According to r²SCAN+U, KCoSe₂O₈ (#12) has a conduction-band effective mass of 8.80 m₀.
According to r²SCAN shifted to the HSE06 gap, Li₇AsN₄ (#137) has an optical absorption edge at 1 μm⁻¹ (direct transitions only) of 4.79 eV, a calculated absorption onset energy minus bandgap of 0.70 eV, an optical absorption edge at 10 μm⁻¹ (direct transitions only) of 5.12 eV, a direct contribution to the absorption coefficient at 589 nm of 0.00 per μm and an ideal solar conversion efficiency of a 0.5 micron thick PV cell without phonon-assisted absorption of 0.0 %.
At the r2SCAN level, ZnCo₄Zr (#216) shows a smallest cobalt–cobalt separation d_min of 2.39 Å, a Co–Zn nearest-neighbor distance of 2.81 Å and a Zr–Co nearest-neighbor distance of 2.81 Å.
According to r2SCAN, Ni₉V₂As (#123) has a magnetic moment on the vanadium atom of 0.58 Bohr magnetons and a magnetic moment on the arsenic atom of 0.04 Bohr magnetons.
According to r2SCAN, Mn3Fe2 (R-3m) has a formation enthalpy of 0.16 eV atom⁻¹.
At the r2SCAN level, Co₂₁B₆Sb₂ (#225) shows a calculated band gap with SOC of 0.00 eV.
At the r2SCAN level, CoTaHf₂ (#123) shows a plasma energy ħω_p of 4.45 eV, an rms electron group velocity at E_F of 4.15 ×10⁵ m/s, a ρλ of 11.6 ×10⁻¹⁶ Ω m², a plasma frequency along the direction where it is lowest of 3.00 eV, an ω_p,max of 5.02 eV and a ρλ product along the best axis of 9.21 ×10⁻¹⁶ Ω m².
At the r²SCAN + spin-orbit coupling level, HfMnRh2 (P4/mmm) shows a magnetocrystalline anisotropy coefficient of -0.68 MJ/m³, a MAE of -0.26 meV per magnetic atom and a μ₀M_spin of 0.89 T.
According to r2SCAN, ZnCu₂Zr₃ (#65) has an avg. Bader vol. (Zr) of 16.2 Å^3, an avg. Bader vol. (Cu) of 19.2 Å^3 and an avg. Bader vol. (Zn) of 19.4 Å^3.
At the r²SCAN+rVV10 level, CrTeSe (#156) shows a plasma energy ħω_p of 3.96 eV, an rms electron group velocity at E_F of 5.74 ×10⁵ m/s, a ρλ of 18.7 ×10⁻¹⁶ Ω m², a plasma frequency along the direction where it is lowest of 2.61 eV, an ω_p,max of 4.49 eV and a ρλ product along the best axis of 14.7 ×10⁻¹⁶ Ω m².
According to r²SCAN+rVV10 shifted to the HSE06 gap, U₂YK₃Te₆ (#12) has a long-wavelength limit of the optical refractive index n_∞ of 2.55, a high-frequency dielectric constant ε_∞ of 6.52, a refractive index at a wavelength of 589 nm of 2.24, a birefringence in the long-wavelength limit of 0.320, a Δn at 589 nm of 0.134 and an optical absorption edge at 1 μm⁻¹ (direct transitions only) of 1.28 eV.
According to HSE06, SbOF3 (Imma) has a calculated E_g^dir of 4.09 eV, a calculated band gap with SOC of 4.09 eV and a calculated lowest direct energy gap with spin–orbit effects of 4.09 eV.